tetragonal La15Mg4Al (space group #123) was studied in r2SCAN meta-GGA, where its shortest La–La bond length equals 3.28 Å, its closest La–Al contact distance equals 3.45 Å and its closest La–Mg contact distance equals 3.49 Å.

Sr2Rh2Al (space group Immm) was studied in r2SCAN meta-GGA, where its closest Rh–Al contact distance equals 2.48 Å and its closest Sr–Rh contact distance equals 3.15 Å.

Within r2SCAN+rVV10, tetragonal K3CdCl5 (space group #140) is found to have a closest Cd–Cl contact distance of 2.45 Å and a closest K–Cl contact distance of 3.03 Å.

orthorhombic Au3Zn4 (space group #71) was studied in r2SCAN meta-GGA, where its closest Au–Zn contact distance equals 2.70 Å.

Ga2SnBi2 (space group I4/mmm) was studied in r2SCAN+rVV10, where its shortest Ga–Ga bond length equals 2.73 Å, its closest Ga–Bi contact distance equals 3.16 Å and its closest Sn–Bi contact distance equals 3.28 Å.

Within r2SCAN meta-GGA, rhombohedral Sr2Pd5Au12 (space group #166) is found to have a closest Pd–Au contact distance of 2.73 Å, a shortest Pd–Pd bond length of 2.75 Å and a closest Sr–Pd contact distance of 3.24 Å.

Within r2SCAN meta-GGA, ScNbAs (space group P4/nmm) is found to have a shortest Nb–Nb bond length of 2.72 Å, a closest Nb–As contact distance of 2.76 Å and a closest Sc–As contact distance of 2.78 Å.

Within r2SCAN meta-GGA, orthorhombic Ti6MnRh5 (space group #65) is found to have a closest Ti–Mn contact distance of 2.61 Å and a closest Ti–Rh contact distance of 2.63 Å.

Within r2SCAN meta-GGA, tetragonal Sc4Si2N (space group #139) is found to have a closest Sc–N contact distance of 2.11 Å and a closest Sc–Si contact distance of 2.77 Å.

Li2UI6 (space group P-31c) was studied in r2SCAN+rVV10, where its closest Li–I contact distance equals 3.00 Å and its closest U–I contact distance equals 3.01 Å.

Within r2SCAN meta-GGA, tetragonal VRh6Al (space group #123) is found to have a shortest Rh–Rh bond length of 2.65 Å, a closest V–Rh contact distance of 2.66 Å and a closest Rh–Al contact distance of 2.68 Å.

Within r2SCAN+U, rhombohedral Rb2CuNi3F12 (space group #166) is found to have a closest Cu–F contact distance of 1.89 Å, a closest Ni–F contact distance of 1.91 Å and a closest Rb–F contact distance of 3.05 Å.

Within r2SCAN meta-GGA, NaGaS3 (space group P21) is found to have a shortest S–S bond length of 2.06 Å, a closest Ga–S contact distance of 2.25 Å and a closest Na–S contact distance of 2.77 Å.

Within r2SCAN meta-GGA, trigonal Sc3GeS2 (space group #164) is found to have a closest Sc–S contact distance of 2.63 Å and a closest Sc–Ge contact distance of 2.66 Å.

VFe5Si2 (space group R-3m) was studied in r2SCAN meta-GGA, where its closest V–Fe contact distance equals 2.38 Å, its closest Fe–Si contact distance equals 2.40 Å and its shortest Fe–Fe bond length equals 2.43 Å.

monoclinic K3BiF6 (space group #14) was studied in r2SCAN meta-GGA, where its closest Bi–F contact distance equals 2.26 Å and its closest K–F contact distance equals 2.56 Å.

tetragonal Sc5Cu4Ag (space group #123) was studied in r2SCAN meta-GGA, where its closest Sc–Cu contact distance equals 2.80 Å and its closest Sc–Ag contact distance equals 2.95 Å.

monoclinic YHfRh (space group #12) was studied in r2SCAN meta-GGA, where its closest Hf–Rh contact distance equals 2.61 Å and its closest Y–Rh contact distance equals 2.94 Å.

Within r2SCAN+rVV10, monoclinic CH7N9 (space group #14) is found to have a closest H–N contact distance of 1.01 Å, a shortest N–N bond length of 1.31 Å and a closest C–N contact distance of 1.33 Å.

Within r2SCAN+rVV10, YFe (space group P63/mmc) is found to have a shortest Fe–Fe bond length of 2.22 Å and a closest Y–Fe contact distance of 2.95 Å.

Hf2Rh3Zn (space group P-3m1) was studied in r2SCAN meta-GGA, where its closest Hf–Rh contact distance equals 2.62 Å and its closest Rh–Zn contact distance equals 2.67 Å.

Ta2Te3S (space group P-1) was studied in r2SCAN+rVV10, where its closest Ta–S contact distance equals 2.42 Å and its closest Ta–Te contact distance equals 2.75 Å.

cubic YAu4Bi (space group #216) was studied in r2SCAN meta-GGA, where its shortest Au–Au bond length equals 2.81 Å, its closest Au–Bi contact distance equals 3.31 Å and its closest Y–Au contact distance equals 3.31 Å.

Within r2SCAN+rVV10, monoclinic TlAgYCl5 (space group #15) is found to have a closest Ag–Cl contact distance of 2.55 Å, a closest Y–Cl contact distance of 2.61 Å and a closest Tl–Cl contact distance of 3.10 Å.